With harmonic transition-state theory on r2SCAN+rVV10//rev-vdW-DF2, we obtain for the reaction Co(tmeda)Cl2* + Si* → Co(tmeda)Cl* + SiCl* on Si-terminated CoSi2(111) (tmeda: tetramethylethylenediamine) (remark: the same calculation in rev-vdW-DF2 missed its lab check on barriers; only an estimate, as no saddle converged) a log10 of the site-normalized forward rate constant in s⁻¹ at unit coverages, 200 °C of 7.9, a log10 of the site-normalized forward rate constant in s⁻¹ at unit coverages, 300 °C of 8.3, a log10 of the site-normalized forward rate constant in s⁻¹ at unit coverages, 400 °C of 8.7 and a log10 of the reverse rate constant in s⁻¹ at 300 °C, per site at unit coverages of 3.1.

Calculations on a freestanding anatase (I41/amd) TiO₂ (100) slab with 8 cation layers (2×1 cell, with 2 × (O replaced by 2 F) on each face per 72 Å² cell) with one-shot HSE06 on r2SCAN+rVV10 orbitals and geometries (remark: not checked against measurements; one-shot gaps come out too wide in this compound; the k-mesh can miss a band edge) yield a mean of the top- and bottom-surface EAs of 5.08 eV and a calculated E_gap (counting any surface states) of 4.3 eV.

Calculations on atomic hydrogen on the bare W(110) surface (0.88 adsorbates per nm²) with rev-vdW-DF2 (remark: the same calculation in r2SCAN+rVV10 missed its lab check) yield a ΔE_ads (negative means binding) of -3.16 eV and a ΔE_ads relative to ½ H₂(g) of -0.73 eV.

With HSE06-D3(BJ)//r2SCAN+rVV10, we obtain for the reaction CH3* + H* → CH4(g) (recombinative desorption) at the two atoms of one dimer (Ge-CH3 and Ge-H) on otherwise adsorbate-free Si(001)-(2×1) (A = 2.36 nm² per surface cell) (remark: not checked against measurements; other bonds change too; the surface rearranged as it relaxed) an energy of reaction to the separated products of 0.98 eV, a reaction energy ΔE before by-product desorption, products adsorbed of 0.74 eV and a product desorption energy of 0.24 eV.

Calculations on the symmetric Σ17 (530) [001] tilt boundary in body-centered cubic tantalum with DFT-PBEsol (remark: the same calculation in r2SCAN missed its lab check) yield a grain boundary energy per unit area of 1.432 J m⁻².

With PBE0-D3(BJ), we obtain for the gas-phase reaction Co(MeCp)(C2H4)2 + NH3 → Co(NH2)(C2H4)2 + MeCpH (remark: not checked against measurements) a ΔrH(298 K) of 114.2 kJ mol⁻¹ and a reaction entropy at 298 K and 1 bar of 80 J/(mol K).

Calculations on the product complex of the gas-phase reaction Ti(N(CH3)2)4 + Si(OH)(NH2)3 → Ti(OSi(NH2)3)(N(CH3)2)3 + HN(CH3)2 (singlet; second reactant: a molecular model of a silanol on nitride; surface modeled: silicon nitride) with ωB97M-V//ωB97X-D3(BJ) (remark: not checked against measurements) yield a ΔH(298 K) relative to separated reactants of -126.1 kJ mol⁻¹.

Calculations on an isolated Ru adatom on Cl-covered Si(111) (Cl bound 1:1 to the top-layer Si atoms) with HSE06+D3(BJ)//r2SCAN+rVV10 (remark: the same calculation in r2SCAN+rVV10 missed its lab check on metal adatoms; the adatom is metastable, as it's lower once it enters or rearranges the surface; it lies within the top layers, so is no ordinary adatom; may depend on the cell and k-mesh) yield an Ead, free-atom reference (negative for exothermic adsorption) of -3.661 eV.